According to r²SCAN+D4, the (0001) surface plane of La3C12As2 (P-3m1, #164) has a work function of 3.7 eV.

According to r2SCAN meta-GGA, the (14-50) surface of Y6Pt7Ag (R-3) has a work function of 3.5 eV.

At the r2SCAN meta-GGA level, the (210) surface plane of SrMgPd (Pnma, #62) shows a work function of 3.0 eV.

According to r2SCAN meta-GGA, the (131) surface plane of Hf2TaC3 (C2/m, #12) has a work function of 3.5 eV.

At the r²SCAN+rVV10 level, the (001) surface of ThSi (Pnma) shows a work function of 3.2 eV.

According to r2SCAN meta-GGA, the (021) surface plane of CaAl3 (Cmcm, #63) has a work function of 3.0 eV.

According to r2SCAN meta-GGA, the (410) surface of BaPdSi (P213) has a work function of 3.0 eV.

According to r2SCAN meta-GGA, the (11-20) surface plane of ZrZnIn (P63/mmc, #194) has a work function of 4.5 eV.

According to r2SCAN meta-GGA, the (110) surface plane of MgNiAl2 (P4/mmm, #123) (spin polarisation off) has a work function of 4.1 eV.

At the r2SCAN meta-GGA level, the (10-11) surface plane of NbP (niobium phosphide) (P63/mmc, #194) shows a work function of 3.8 eV.

According to r2SCAN meta-GGA, the (001) surface of Ni3Nb7O20 (P-1) has a work function of 4.2 eV.

At the r2SCAN meta-GGA level, the (151) surface plane of PdPtInPb (Cmcm, #63) shows a work function of 4.4 eV.

At the r²SCAN+rVV10 level, the (041) surface plane of Li2Ca9Sn3O4 (Cmmm, #65) shows a work function of 3.0 eV.

According to r2SCAN meta-GGA, the (102) surface plane of TiFeCo2 (P4/mmm, #123) has a work function of 4.5 eV.

According to r2SCAN meta-GGA, the (001) surface plane of LaV2CP2 (P4/mmm, #123) has a work function of 2.3 eV.

According to r2SCAN meta-GGA, the (10-12) surface plane of YRh2 (P63/mmc, #194) has a work function of 3.4 eV.

At the r²SCAN+rVV10 level, the (0001) surface plane of CsLa2Y2Te5 (R-3m, #166) shows a work function of 1.6 eV.

At the r2SCAN meta-GGA level, the (211) surface plane of Ca3NTe (Pm-3m, #221) shows a work function of 2.4 eV.

According to r2SCAN meta-GGA, the (0001) surface plane of Ta5C3N3 (P-31m, #162) has a work function of 3.9 eV.

At the r2SCAN meta-GGA level, the (101) surface plane of Ti2RuBe (P4/mmm, #123) shows a work function of 4.0 eV.

At the r2SCAN meta-GGA level, the (001) surface of SrNdCu4 (C2/m) shows a work function of 2.8 eV.

According to r2SCAN meta-GGA, the (100) surface plane of YThRu2 (Amm2, #38) has a work function of 3.0 eV.

At the r2SCAN meta-GGA level, the (0001) surface plane of Fe6CoGe (R-3m, #166) shows a work function of 4.6 eV.

At the r2SCAN meta-GGA level, the (101) surface of CoNiB (P4/mbm) shows a work function of 4.7 eV.